Calculated properties

We ran LDA on rhombohedral SrSc2TiO6 (R32) and found that its formation energy is -3.43 eV atom⁻¹.